First-principles data

GaIrCl6 (space group C2) by HSE06 -> calculated bandgap energy 3.75 eV
BaSrAg2Bi2 (space group P-3m1) by r2SCAN+rVV10 -> ΔHf -0.76 eV/atom
ScZrRu (space group Cmcm) by r2SCAN (remark: metallic, and in good metals electrons carry most of the heat) -> Pugh's ratio B/G 1.89, longitudinal sound velocity 5.28 km/s, shear sound velocity 2.95 km/s, mean sound velocity vm 3.28 km/s, T_Debye 365 K, κph,min 0.87 W/(m·K)
SrPdIrO6 (space group P-31c) by r2SCAN shifted to the HSE06 gap -> n(0) 2.59, ε∞ 6.72, index of refraction at 589 nm 3.07, Δn (long-wavelength limit) 0.337, 589 nm birefringence 0.661, threshold energy for direct absorption of 1 per micrometer 2.01 eV
Sn2GeTe3 (space group Immm), Mössbauer hyperfine parameters of 119Sn by r2SCAN+rVV10 -> chemical isomer shift of tin relative to SnO2 or CaSnO3 3.44 mm/s, Sn Mössbauer ΔEQ 0.09 mm/s, EFG Vzz (Sn) -1.03 ×10²¹ V/m², asymmetry parameter η of the Sn EFG tensor 0.03
ScHf4Zr4 (space group I4/mmm) by r2SCAN -> imaginary dielectric function ε2 (interband only) at 0.5 eV 74, imaginary dielectric function ε2 (interband only) at 0.75 eV 41, imaginary dielectric function ε2 (interband only) at 1 eV 35, imaginary dielectric function ε2 (interband only) at 1.25 eV 31, imaginary dielectric function ε2 (interband only) at 1.5 eV 23, imaginary dielectric function ε2 (interband only) at 2 eV 15
HfTi4Ni (space group P4/mmm) by r2SCAN -> magnitude of the Ni quadrupole coupling constant 9.44 MHz, highest ν_NQR(Ni) 4.72 MHz
Y2NiGa (space group P21/m) by r2SCAN -> 4d orbital population per Y atom (occupied states) 2.0, centroid of the occupied Y 4d PDOS (EF = 0) -1.70 eV, 3d orbital population per Ni atom (occupied states) 8.8, centroid of the occupied Ni 3d PDOS (EF = 0) -1.76 eV, 4s orbital population per Ga atom (occupied states) 1.2, centroid of the occupied Ga 4s PDOS (EF = 0) -6.37 eV
Li2MnOF3 (space group P41) by r2SCAN+U -> Curie temp. 24 K, mean-field transition temperature TMF 133 K, Curie-Weiss temperature θCW 133 K, magnon band width 33 meV, spin stiffness D 6.2 meV Å², Aex 0.14 pJ/m
LaY2ScTe4 (space group P2/m) by r2SCAN+rVV10 -> ρλ product along the least favorable axis 14.3 ×10⁻¹⁶ Ω m²
Pd12AuB4 (space group Im-3) by r2SCAN -> real part of the dielectric function at 633 nm -3.1, ε2 at 633 nm 22
CaMg2Ag4Zn (space group R-3m) by r2SCAN (remark: metallic, and in good metals electrons carry most of the heat) -> Pugh's ratio B/G 2.94, longitudinal sound velocity 3.47 km/s, shear sound velocity 1.68 km/s, mean sound velocity vm 1.89 km/s, T_Debye 208 K, κph,min 0.52 W/(m·K)
BaSr2 (space group R-3m) by r2SCAN -> ρλ product along the least favorable axis 65.2 ×10⁻¹⁶ Ω m²
Ho2CdS4 spinel by r2SCAN+rVV10 -> Pugh's ratio B/G 3.03, longitudinal sound velocity 4.37 km/s, shear sound velocity 2.09 km/s, mean sound velocity vm 2.35 km/s, T_Debye 240 K, κph,min 0.56 W/(m·K)
Mg2NF (space group R-3m) by r2SCAN -> ΔHf -1.92 eV/atom
Tl4NpS4 (space group C2/m) by r2SCAN+rVV10 shifted to the HSE06 gap -> calculated onset–gap separation (E_onset − E_gap) 0.52 eV, threshold energy for direct absorption of 10 per micrometer 3.09 eV, α at 589 nm (direct transitions only) 0.66 per μm, theoretical maximum power conversion efficiency of a 0.5 μm thick solar cell from direct absorption 14.4 %
ScIn (space group P4/mmm) by r2SCAN -> mean ε2 over 800–2500 nm (interband only, no Drude term) 23
VRuRh4 (space group Cmmm) by r2SCAN -> V 3d partial density of states at the Fermi level per eV per V atom 0.57, Ru 4d partial density of states at the Fermi level per eV per Ru atom 0.89, Rh 4d partial density of states at the Fermi level per eV per Rh atom 0.84
CsZnAs (space group P-6m2) by r2SCAN+rVV10 -> mean atomic volume 30.0 Å3/atom
NaMgNiAtO6 (space group P312) by r2SCAN+U -> abs(m_spin) on Ni (SOC) 1.70 μ_B
Mg4Ga2Al5 (space group P2/m) by r2SCAN -> ΔHf -0.01 eV/atom
Ho2CdGe2 (space group P4/mbm) by r2SCAN -> reflection dip wavelength λ_dip 690 nm, reflectance at the dip 44 %
K2AgPdF6 (space group Fm-3m) by r2SCAN -> calculated bandgap energy 0.00 eV
CuAmCl6 (space group C2/m) by HSE06 -> calculated bandgap energy 1.21 eV